First-principles data

RbLaAsCl in R3m, -0.5% biaxial strain in the (0001) plane / PBEsol / strain perpendicular to the (0001) plane 0.447 %
Au4Al5Ga3 in P-42m, P-42m order with 42% unlike pairs / SCAN (remark: doubtful: it includes the strain energy of another functional's geometry) / energy relative to the ordered P-43m structure 10.58 meV/atom
Al3B5N6P2 in P3m1 / LDA (remark: doubtful: it includes the strain energy of another functional's geometry) / E_form -0.3 eV atom⁻¹
ordered AlTa0.5Nb0.5O4 in Cm, +2.4% biaxial strain in the (010) plane / PBE / a-axis length 12.56 Å / unit cell dimension b 3.745 Å / cell parameter along the c axis 6.682 Å / volumetric mass density 5.056 g cm⁻³ / mean nearest-neighbour distance 1.885 Å / shortest O–neighbor distance in the first coordination shell 1.796 Å